Computed values

| Compound | Symmetry | System | Method | Remark | Step-edge binding energy Eb (most favourable terrace site to most favourable step site, positive for attraction to the step) [eV] | ΔE_step per unit step length (Mg, terrace → step) [meV/Å] | log10 of the step-to-terrace site occupancy ratio (most stable site of each, dilute Boltzmann estimate at 25 °C) | log10 of the step-to-terrace site occupancy ratio (most stable site of each, dilute Boltzmann estimate at 200 °C) | log10 of the step-to-terrace site occupancy ratio (most stable site of each, dilute Boltzmann estimate at 400 °C) |
|---|---|---|---|---|---|---|---|---|---|
| Cu | Fm-3m | solute Mg on the (111) surface, unreconstructed, with the A step (close-packed, with a square microfacet), on the vicinal (557) surface with terraces 12.4 Å wide, one Mg per 7.6 Å of step | RPBE on rescaled PBEsol geometries | the same calculation in r2SCAN+rVV10 missed its lab check | 0.10 | -13 | 1.7 | 1.1 | 0.8 |